First-principles data

With PBE, we obtain for a (10-10)-oriented InAlO3 surface [#194] (11.3 Å thick film) an EA of 4.3 eV. With PBE0@PBE, we obtain for the (10-10) surface of wurtzite GaP [P63mc] (10.1 Å film) an EA of 3.2 eV. When GaP (zincblende, F-43m) is measured, the electron affinity is 3.8 eV (298 K). With LDA, we obtain for a nanosheet of Bi2Te3 [#166] (3-layer slab) an EA of 4.7 eV. Measurements on Bi2Te3 (R-3m) find an electron affinity of 5.2 eV. Calculations on a (11-20)-oriented Ca2NBr surface [#166] (3.7 Å thick film) with PBE+D3 yield an EA of 1.7 eV. Calculations on a (001)-oriented SrI2 surface [#62] (8.5 Å thick film) with PBE yield an EA of 4.0 eV. With PBEsol+D3, we obtain for a nanosheet of InGaS2 [#164] (3-layer slab) (remark: doubtful) an EA of 4.2 eV. With PBE, we obtain for a sheet of SnHfO3 [R-3] (2 layers) an EA of 2.3 eV. Calculations on the (11-20) surface of Cd2SSe [P3m1] (8.6 Å film) with PBEsol yield an EA of 4.3 eV. With PBEsol, we obtain for the (010) surface of gudmundite (FeSbS) (11.7 Å thick film) (remark: doubtful) an EA of 4.7 eV. With PBE, we obtain for a (100)-oriented Ruddlesden–Popper Cs2CdCl4 surface [#139] (8.1 Å thick film) an EA of 2.8 eV. Calculations on a nanosheet of In2TeSe [#160] (2-layer slab) with PBE+D3(BJ) yield an EA of 4.7 eV. Calculations on the neutral S vacancy in a sheet of Ge2SSe (36 atoms per supercell) with LDA (remark: doubtful) yield an EA of 4.0 eV.